DFT results

BaAsF (001) surface (Cmcm), 6.5-Å-thick slab by r2SCAN+SOC → ionisation energy 3.26 eV
KCuH₂ (110) surface (C2/m), 4.2-Å-thick slab by HSE06 hybrid DFT → ionisation energy 4.10 eV
MgCdSSe (010) surface (Pm), 6.2-Å-thick slab by r2SCAN meta-GGA → ionisation energy 6.20 eV
CuBiO₃ (001) surface (P2₁/c), 8.4-Å-thick slab by r2SCAN meta-GGA → ionisation energy 5.64 eV
Ag₃PSe₄ (100) surface (Pmn2₁), 3.9-Å-thick slab by GGA-PBEsol → ionisation energy 5.36 eV
ZrSnS₂Se₂ (C2/m), two-dimensional crystal, 2 ML by r2SCAN-L → ionisation energy 6.32 eV
CsKCd2Sb2 (P-3m1), (11-20) surface, 4.8 Å film by HISS → ionisation energy 3.36 eV
LiZnPO4 (I-4), (100) surface, 4.7 Å film by HSE06 hybrid DFT → ionisation energy 8.80 eV
MgGaNO (Pca21), (100) surface, 8.4 Å film by GGA-PBEsol → ionisation energy 5.10 eV
CrPS₃Te, two-dimensional crystal by r2SCAN meta-GGA → ionisation energy 6.01 eV
Hg2Zn3S4Se (I-4m2), (100) surface, 7.9 Å film by r2SCAN meta-GGA → ionisation energy 5.85 eV
InGa₄P₂Sb₃ (112̄0) surface (R3m), 6.3-Å-thick slab by r2SCAN meta-GGA → ionisation energy 5.09 eV
HgGa₄As₄S (112̄0) surface (R3m), 8.0-Å-thick slab by AM05 → ionisation energy 5.13 eV
Cd₄ZnSeTe₄ (112̄0) surface (R3m), 4.5-Å-thick slab by GGA-PBEsol → ionisation energy 5.45 eV
In₃GaAlSb₅ (100) surface (Imm2), 4.5-Å-thick slab by DFT-LDA → ionisation energy 4.90 eV
KMg₂Cd₂As₃ (112̄0) surface (R3̄m), 8.8-Å-thick slab by SOGGA → ionisation energy 4.39 eV
Rb2BaSn2Se4 (C2/m), (100) surface, 8.1 Å film by WC → ionisation energy 4.74 eV
BaGaAlTe4, (100) film, about 8 Å thick (on the ordered crystal's own axes), with Se for the outermost Te by HSEsol → ionisation energy 5.97 eV
barium sulfate (001) surface (Pnma), 10.7-Å-thick slab by vdW-DF3-opt2 → ionisation energy 6.79 eV
Ti2TeSe6, V substituting for Te in a sheet, 1 in 5 by r2SCAN meta-GGA → ionisation energy 5.73 eV
ScInZnSe3 (P21/m), (010) surface, 7.8 Å film by TASK → ionisation energy 5.08 eV
bismuth oxyselenide (100) surface (C2/c), 16.5-Å-thick slab by HSE06 hybrid DFT → ionisation energy 4.89 eV; vs expt.: Bi2O2Se (I4/mmm): ionisation energy 5.1 eV (n-type, valence band level)
GaAlNP (Pmc21), (110) surface, 15.2 Å film by GGA-PBEsol → ionisation energy 5.19 eV
BiIn2GaS6 (P21/m), (010) surface, 3.8 Å film by GGA-PBEsol → ionisation energy 6.35 eV